Within PBE, ordered Ba0.5Sr0.25Ca0.25TiO3 (I4/mmm, No. 139) (remark: doubtful: it includes the strain energy of another functional's geometry) is found to have an alloy formation enthalpy from the P4/mmm parent compounds BaSrTi2O6 and BaCaTi2O6 of 0.992 meV/atom.